| Formula | Symmetry | Theory | T_c obtained from the isotropic Eliashberg equations with the r²SCAN functional [K] |
|---|---|---|---|
| HfZr₂Pd | Cmcm, #63 | isotropic Eliashberg theory in r2SCAN | 4.4 |
| LiLa₂Mg₃ | R3̄m, #166 | isotropic Eliashberg theory in r2SCAN | 2.1 |
| Ag7TlSe | P4/nmm | isotropic Eliashberg theory in r2SCAN | 0.0 |
| In₄SeS₄ | I4/m, #87 | isotropic Eliashberg theory in r2SCAN | 1.0 |
| Ba₆IrAu | C2, #5 | isotropic Eliashberg theory in r2SCAN | 0.0 |
| NdB₂C | R3̄m, #166 | isotropic Eliashberg theory in r2SCAN | 6.2 |
| LiLa₂Mg₁₆ | R3m, #160 | isotropic Eliashberg theory in r2SCAN | 0.0 |
| D022 TaPt3 | I4/mmm | isotropic Eliashberg theory in r2SCAN | 0.0 |